Computed values

PBEsol on HSE06 geometries gives C substituting for O (C$_{\mathrm{O}}$) in monoclinic ZrO$_2$ (charge +1, spin 1/2, on the O site with 3 Zr at a mean 2.09 Å, about C1 symmetry, nucleus: Zr with 6 O at 2.05 to 2.30 Å and 1 C at 2.50 Å, 2.5 Å from the atom with the most spin) (remark: this charge is never the stable one; the isotropic part is numerically unsure by about 3 MHz; the isotropic part lacks core polarization) an isotropic hyperfine parameter a for zirconium-91 of -51.9 MHz.